Computed values

compound; case; theory; remark; E_slab+ads − E_slab − E_ads,free [eV]
octafluorocyclobutane adsorbed on a free monolayer of WSe2; coverage 0.66 per nm², intact; r2SCAN+rVV10; not checked against measurements; -0.34